Compound & Case & Theory & Remark & Result \\
\hline
single P dopant replacing a host atom 2.2 Å under the Ir(111) surface & - & rev-vdW-DF2 & this method missed its lab check on pure metals & formation energy of substitutional P at the Ir site relative to PH₃(g) − 3/2 H₂(g) and Ir(s) 0.53 eV; segregation energy relative to the equivalent site 4.4 Å below the surface (negative if this site is favored) -0.51 eV \\
S in place of one Si atom 2.5 Å below the Si-terminated tetragonal MoSi2(112) surface & - & RPBE on rescaled rev-vdW-DF2 geometries & the same calculation in rev-vdW-DF2 missed its lab check on pure metals & formation energy of substitutional S on the Si site relative to H₂S(g) − H₂(g) and Si(s) 1.39 eV; segregation energy relative to the equivalent site 4.4 Å below the surface (negative if this site is favored) -0.05 eV \\
C in place of one Si atom 2.7 Å below the Si-terminated IrSi(011) surface & axes b < a < c, C relaxes off the site & RPBE on rescaled rev-vdW-DF2 geometries & the same calculation in rev-vdW-DF2 missed its lab check on pure metals & substitution energy of C for Si (C referenced to gas-phase CH₄ minus 2 H₂, Si to solid Si) 4.68 eV; segregation energy relative to the equivalent site 4.5 Å below the surface (negative if this site is favored) -0.67 eV \\
S in place of one Mo atom in the top plane of the stepped Mo(321) surface & - & BEEF-vdW on rescaled rev-vdW-DF2 geometries & the same calculation in rev-vdW-DF2 missed its lab check on pure metals & formation energy of substitutional S on the Mo site relative to H₂S(g) − H₂(g) and Mo(s) -2.41 eV; segregation energy relative to the equivalent site 4.0 Å below the surface (negative if this site is favored) -3.90 eV \\
B_Si defect in the topmost plane of the Si-terminated (011) surface of PtSi & indices refer to a cell with b < a < c & r2SCAN+rVV10 on rescaled rev-vdW-DF2 geometries & the same calculation in rev-vdW-DF2 missed its lab check on pure metals & formation energy of substitutional B at the Si site relative to BH₃(g) − 3/2 H₂(g) and Si(s) 0.14 eV; segregation energy relative to the equivalent site 5.1 Å below the surface (negative if this site is favored) -0.26 eV \\
substitutional S on the Rh site 0.5 Å below the Si-terminated (011) surface of MnP-type RhSi & c > a > b cell setting, S does not stay on the site when relaxed & rev-vdW-DF2 & this method missed its lab check on pure metals; metastable, as the impurity lies lower away from the site & formation energy of substitutional S on the Rh site relative to H₂S(g) − H₂(g) and Rh(s) 0.80 eV; segregation energy relative to the equivalent site 3.3 Å below the surface (negative if this site is favored) -1.78 eV \\
Si in place of one Cu atom 2.1 Å below the Cu(111) surface & - & r2SCAN+rVV10 on rescaled rev-vdW-DF2 geometries & the same calculation in rev-vdW-DF2 missed its lab check on pure metals & substitutional energy of Si at the Cu site (μ_Si and μ_Cu from the pure solids) -0.24 eV; segregation energy relative to the equivalent site 4.1 Å below the surface (negative if this site is favored) 0.08 eV \\
single Br dopant replacing a host atom 0.7 Å under the Ru(101̄0) surface & Br moves off-site on relaxation & RPBE on rescaled rev-vdW-DF2 geometries & the same calculation in rev-vdW-DF2 missed its lab check on pure metals & formation energy of substitutional Br on the Ru site relative to HBr(g) − 1/2 H₂(g) and Ru(s) -0.20 eV; segregation energy relative to the equivalent site 4.6 Å below the surface (negative if this site is favored) -5.04 eV \\
Nb in place of one Al atom in the top plane of the Al/Ir-terminated IrAl(110) surface & - & rev-vdW-DF2 & this method missed its lab check on pure metals & substitutional energy of Nb at the Al site (μ_Nb and μ_Al from the pure solids) 0.95 eV; segregation energy relative to the equivalent site 4.4 Å below the surface (negative if this site is favored) -0.65 eV \\
one zinc atom incorporated on the silicon sublattice of CoSi at 4.4 Å below the Co/Si-terminated (100) face & - & RPBE on rescaled rev-vdW-DF2 geometries & the same calculation in rev-vdW-DF2 missed its lab check on pure metals; the clean slab may be magnetic & substitutional energy of Zn at the Si site (μ_Zn and μ_Si from the pure solids) 1.22 eV \\
one N-for-Si substitution 3.0 Å deep in NiSi₂(111) with Si termination & N moves off-site on relaxation & rev-vdW-DF2 & this method missed its lab check on pure metals & formation energy of substitutional N at the Si site relative to NH₃(g) − 3/2 H₂(g) and Si(s) 2.79 eV; segregation energy relative to the equivalent site 4.6 Å below the surface (negative if this site is favored) -0.05 eV \\
one Ru-for-Si substitution 0.4 Å deep in TaSi₂(101̄2) with Si termination & - & BEEF-vdW on rescaled rev-vdW-DF2 geometries & the same calculation in rev-vdW-DF2 missed its lab check on pure metals & substitutional energy of Ru at the Si site (μ_Ru and μ_Si from the pure solids) 1.23 eV; segregation energy relative to the equivalent site 4.2 Å below the surface (negative if this site is favored) -0.39 eV \\